substitutional Pd at a site 4.2 Å below the Ru(0001) surface; RPBE on rescaled rev-vdW-DF2 geometries (remark: the same calculation in rev-vdW-DF2 missed its lab check on pure metals); substitution energy of Pd for Ru relative to bulk Pd and bulk Ru: 0.47 eV
amorphous InGaZnO4 (cooled at 3 K/ps), Ga atom (bonded to 5 O; 3.55 Å from the defect) at interstitial H (charge -1; as a hydroxyl; nearest metals Zn at 2.3 Å, Zn at 2.6 Å, Zn at 2.6 Å, In at 2.7 Å and Zn at 2.9 Å); r2SCAN meta-GGA (remark: not checked against measurements; a learned potential made the glass; metals trap two of the electrons, and in HSE06 such forms are almost never as stable as charge +1; includes a lasting rearrangement of the glass; without the cell's charged background, about 0.2 eV higher per unit of positive charge; with the core hole its sign may differ); Ga 1s BE shift (initial state only) vs. mean Ga BE of the defect-free film: -0.02 eV; initial-state Ga 1s core-level shift (CLS) from the same atom's binding energy in the pristine structure: 0.10 eV
hydroxylated α-quartz SiO2(0001) (9.7 geminal silanols/nm²), ordered monolayer of the silanetriol C11H26O3Si (O-H* + R-Si(OH)3 → O-Si(OH)2R* + H2O, R = undecyl), molecules packed at 3.25 per nm², 2 to a cell; BEEF-vdW on rev-vdW-DF2 geometries (remark: not checked against measurements; the silanes aren't cross-linked; includes a rearrangement of the surface); grafting energy per molecule from the vapour onto the ungrafted surface (favourable when negative): -0.92 eV
monoclinic (P21/c) HfO2 with Cd on 6.25% of the cation sites and compensating vacancies on 3.12% of the O sites, stress-free, one quasi-random Hf30Cd2O62 cell; HSE06 hybrid DFT (remark: not checked against measurements); theoretical E_g (counting any defect levels): 4.83 eV